According to mBEEF, ZnGa₄As₄S (R3m) has an effective mass of electrons of 0.07 m0.